Computed values

We ran DFT-r2SCAN on FeOs₂VO₈ [Cmcm, #63] and found that its magnetic moment per atom is 0.3 μB/atom.
We ran DFT-PBEsol on MgHf2O5 [Cmcm] and found that its a is 3.935 angstrom, its lattice parameter b is 10.26 angstrom, its unit-cell parameter c is 10.36 angstrom, its calculated density is 7.329 g/cm³, its average nearest-neighbour interatomic distance is 2.008 angstrom and its shortest O nearest-neighbour distance is 1.966 angstrom.
We ran WC on parascandolaite (potassium magnesium fluoride) and found that its bulk modulus K is 71 GPa. Experiment gives it a bulk modulus of 75.6 GPa (cubic perovskite, 298 K, adiabatic, from single-crystal elastic constants, ultrasonic pulse).
When KF [Fm-3m] (at 12 GPa) is calculated with optB88-vdW (remark: doubtful), the m_h* (harmonic average over directions) is 2.460 mₑ.
We ran PBE+U on copper selenate [Cmcm, #63] and found that its maximum local spin moment is 0.726 Bohr magnetons. Measurements on CuSeO4 (Pnma) find an ordered moment of 0.9 μB (for Cu, 7.2 K).
We ran rev-vdW-DF2 on boron nitride [Fmm2, #42] (biaxially strained by +2.4% in the (010) plane) and found that its longest N bond length in the first coordination shell is 1.484 angstrom and its strain along the (010) plane normal is 0.156 %.
We ran DFT-PBE on ScYAl2O6 [R32] and found that its lowest q = 0 optical phonon frequency ν_opt (minus sign if imaginary) is -186.0 cm-1, its mean high-frequency relative permittivity is 4.445, its n_avg (long-wavelength limit, mean over directions) is 2.108 and its optical birefringence (extraordinary minus ordinary) is -0.060.
When Sr2RuNbO6 [I4/m] (+1.6% biaxial strain in the (001) plane) is calculated with MACE-MPA-0 (machine-learned potential), the mean atomic volume is 13 Å3/atom.
When Li₄CoF₇ [F4̄3m, #216] is calculated with SevenNet-0 (machine-learned potential), the mean atomic volume is 12 Å3/atom.
We ran DFT-PBE on Al₄AsPSe₃ [P6̄m2, #187] and found that its enthalpy of formation is -0.3 eV atom⁻¹.
When strontium hafnate [Imma, #74] is calculated with DFT-PBE, the mean atomic volume is 14 Å3/atom.
When InVCSn [P3m1, #156] (1.5 GPa) is calculated with DFT-r2SCAN, the mean density of states in a window of roughly ±0.2 eV centred on E_F is 0.513 states/eV per atom, the average Fermi velocity is 4.082 10⁵ m/s, the near-E_F spin polarization is 31.57 % and the maximum local spin moment is 1.655 Bohr magnetons.
When YSc₂In₃N₆ [P3m1, #156] (+2% biaxial (0001) strain at constant perpendicular cell length) is calculated with DFT-PBEsol, the m_h* (harmonic average over directions) is 0.634 mₑ and the mean biaxial stress (tension positive) is 8.598 GPa.
When ordered TiSi₀.₅Ge₀.₅ [Pmmm, #47] (+1.6% strain applied along the [100] axis) is calculated with MACE-MPA-0 (machine-learned potential), the mean atomic volume is 16 Å3/atom.
When W3Mn3B4 [Amm2] (+3% uniaxial strain along [001]) is calculated with DFT-PBEsol, the magnetic moment per atom is 0.5 μB/atom.
We ran DFT-PBEsol on Pb3CdSe4 [C2/m] (-1.5% biaxial strain in the (100) plane) and found that its mean atomic volume is 26 Å3/atom.